DFT results

Within PET-OMAD-S+D3(BJ) (machine-learned potential), Li2InGaSe2Te2 in P1, no. 1 is found to have a bulk elastic modulus of 34 GPa.
Within PET-OMat-S (machine-learned potential), PdAuSn6 in R-3 is found to have a bulk elastic modulus of 57 GPa.
boron triiodide in P6_3/m, no. 176 (external pressure of 8 GPa) was studied in HSE06+D3, where its bulk elastic modulus equals 43 GPa.
TaRh2Al5 in I4/mmm, no. 139 was studied in GGA-PBEsol, where its bulk elastic modulus equals 160 GPa.